Computed values

gaseous [V(CF3)4]2; PBE0-D3(BJ) (remark: a ground state's spin is unsure); shortest centre–ligand V–C bond length 2.011 Å; longest V–C coordination distance at the V center 2.820 Å; IAO net atomic charge on the central vanadium atom 1.14 e; QTAIM atomic charge q(V) at the central atom 1.78 e; interatomic distance between the two central atoms 4.026 Å
fluorite CaF2, Zr-for-Ca substitution; r²SCAN with HSE06 band edges; 0–0 transition energy for hole capture starting from charge state +1 6.10 eV; relaxation energy for hole capture in charge state +1 1.48 eV; average phonon energy for hole capture in charge state +1 56 meV; S (Huang–Rhys, lower bound) for h⁺ capture at q = +1 26.6; classical barrier ΔE_b for non-radiative hole capture in the +1 charge state 3.61 eV; emission linewidth at room temperature for hole capture by the +1 charge state 0.76 eV
gaseous OsOCl2, name: dichlorooxoosmium; binary-encounter-Bethe (BEB) theory on Hartree-Fock orbitals with an ωB97M-V threshold (remark: not checked against measurements; Hartree-Fock's electronic state may differ from DFT's); Maxwellian EII rate coefficient at kT_e = 2 eV 2.3e-16 m³/s; Maxwellian EII rate coefficient at kT_e = 3 eV 1.9e-15 m³/s; Maxwellian EII rate coefficient at kT_e = 5 eV 1.4e-14 m³/s; Maxwellian EII rate coefficient at kT_e = 10 eV 7.5e-14 m³/s
a-TiSi2O6, reaction Ti-O + H2O → Ti-OH + H-O of one molecule with one Ti-O bond, 3-bond average, typical sites; r²SCAN+rVV10 (remark: barely checked against measurements; a learned potential made the glass; probably about 0.2 eV too low, to judge by coupled cluster on molecules; the search is unsure in glasses with a metal; at some sites the attacked bond doesn't fully break; at some sites a higher saddle may lie on the way); E(TS) − E(free molecule) − E(empty glass) 0.37 eV
freestanding (101)-oriented Hf0.5Zr0.5O2 thin film 12 cation layers thick, cut from the ferroelectric orthorhombic Pca2_1 phase, c as the polar axis, Hf and Zr alternating plane by plane, 1 by 2 supercell of area 74 Å² with 1 O²⁻ shifted to its positive face from its negative face; one-shot HSE06 on r²SCAN+rVV10 orbitals and geometries (remark: not checked against measurements; the k-mesh can miss a band edge); electron affinity from the bulk CBM at the positive polar surface 2.22 eV; EA (bulk band edge, negative polar face) 1.27 eV
the gas-phase reaction SiF3Cl → SiF2Cl + F; CCSD(T)//PBE0-D3(BJ); BDE_298 675.1 kJ/mol
In/Ta co-doped tetragonal ZrO2 (P42/nmc) with 12.5% In and 12.5% Ta on the cation sites, cell and ions relaxed to zero stress, single Zr24In4Ta4O64 SQS cell; r²SCAN+rVV10 (remark: not checked against measurements); theoretical bandgap (counting any defect levels) 4.30 eV
one Co atom on suspended graphene with a C mono-vacancy under 6% tensile biaxial strain; RPBE on r²SCAN+rVV10 geometries (remark: the same calculation in r2SCAN+rVV10 missed its lab check); adsorption energy at the most stable site, relative to the isolated atom (positive = bound) 7.66 eV; transition-state energy relative to the isolated atom, for passage through the sheet -6.50 eV; energy relative to an adatom on the pristine sheet at its deepest site -6.61 eV; energy relative to an adatom on the pristine sheet at the transition state for passing through -5.44 eV
MAX-phase V2GeC, r2SCAN-optimized geometry; r²SCAN + spin-orbit coupling; resistivity–mean free path product for transport along a, constant-λ approximation 11.6 ×10⁻¹⁶ Ω m²; ρ₀λ product along c (constant mean free path approximation) 11.4 ×10⁻¹⁶ Ω m²; ρλ product (constant mean free path, from the direction-averaged conductivity) 11.5 ×10⁻¹⁶ Ω m²
Ge–O bond cleavage in Ge(OH)3-OSiH3, a cluster model of oxidized SiGe, via acidic hydrolysis with H3O⁺ in aqueous solution, associative pathway, 3 additional explicit waters, etchant concentration 1 mol/L; r²SCAN-D4/SMD//B3LYP-D4 (remark: this method missed its lab check; probably too high, as the hydronium must stay beside the bond); activation free energy at 25 °C (largest rise from the reactants or any earlier minimum) 54.1 kJ/mol; log₁₀(k_TST/s⁻¹) per bond (25 °C, [etchant] = 1 M) 3.3
[1-10]-tilt symmetric (221) grain boundary in WSi2 (C11b structure); LAK + Landauer transport (remark: the same calculation in r2SCAN missed its lab check on pure metals' clean boundaries; sensitive to the cell, as the crystal has few channels); areal resistance 18.5 fΩ m²; mean electron reflection probability 70.8 %; areal Landauer conductance 0.03821 ×10¹⁵ S/m²
Si substituting for Al at the coincidence interface of Al-terminated θ-CuAl2(001) with TiN(001), one solute atom per 0.72 nm², matched at 1:4 surface cells, rotated by 0°, TiN strained by 0.3% and 0.3%; DFT-r2SCAN (remark: this method missed its lab check; an idealized interface, with no sites tried inside the TiN); solute-induced change in the work of separation per solute atom in the Rice-Wang model, solute on the CuAl2 side after fracture (negative = embrittling) -0.20 eV; W_sep(segregated) − W_sep(clean) per unit area, solute on the CuAl2 fracture surface -0.04 J/m2
ZrCuGe in Pnma, no. 62, r2SCAN-optimized geometry with lattice parameters b < a < c; DFT-r2SCAN; resistivity–mean free path product for transport along a, constant-λ approximation 14.3 ×10⁻¹⁶ Ω m²; product of bulk resistivity and electron mean free path for current along b, with constant mean free path 24.7 ×10⁻¹⁶ Ω m²; ρ₀λ product along c (constant mean free path approximation) 25.2 ×10⁻¹⁶ Ω m²; ρλ product (constant mean free path, from the direction-averaged conductivity) 20.0 ×10⁻¹⁶ Ω m²
amorphous InGaZnO4, O atom (bonded to 1 In, 1 Ga and 2 Zn; to 2 In, 1 Ga and 1 Zn without the defect; 2.98 Å from the defect) at interstitial H (charge -1; as H on metal; nearest metals Zn at 1.6 Å, In at 2.0 Å, Zn at 2.5 Å, Zn at 2.5 Å and Ga at 3.0 Å); LAK on r²SCAN geometries (remark: such values missed their lab check; a learned potential made the glass; usually not the lowest form at this charge); ¹⁷O QCC (C_Q) -2.31 MHz
an isolated pair of neutral N and Sc atoms, lowest electronic state found; scalar-relativistic r²SCAN; energy of the highest occupied orbital at an internuclear distance of 0.1 Å -2.15 eV; energy of the highest occupied orbital at an internuclear distance of 0.125 Å -4.24 eV; energy of the highest occupied orbital at an internuclear distance of 0.15 Å -4.36 eV; energy of the highest occupied orbital at an internuclear distance of 0.2 Å -4.53 eV; energy of the highest occupied orbital at an internuclear distance of 0.25 Å -4.58 eV; energy of the highest occupied orbital at an internuclear distance of 0.3 Å -4.58 eV
gas-phase dissociation TaMeCl → TaMe + Cl; PBE0-D3(BJ)//ωB97X-D3(BJ) (remark: not checked against measurements; a ground state's spin is unsure); 0 K bond dissociation energy 4.99 eV